Calculated properties

bixbyite In2O3 [Ia-3], Zn on In's site, charge +1, spin 1, on the In site with 6 O at a mean 2.19 Å, about C2 symmetry, nucleus: In with 6 O at 2.15 to 2.26 Å, 2.26 Å from the atom with the most spin, mean of 2 alike by DD-PBE0 on HSE06 geometries (remark: a lower, rearranged state exists; the isotropic part lacks core polarization) → A_iso(¹¹⁵In) -33.4 MHz, ¹¹⁵In dipolar hyperfine coupling T (A∥ = A_iso + 2T) -1.00 MHz